DFT results

[GGA-PBEsol] Ba2HfSe4 (I4/mmm), biaxial ε∥ = +1%, (001) plane: volume per atom = 30.8 Å³ per atom
[HSE] Ge4SnSSe4 (R3m): theoretical direct band gap = 0.654 eV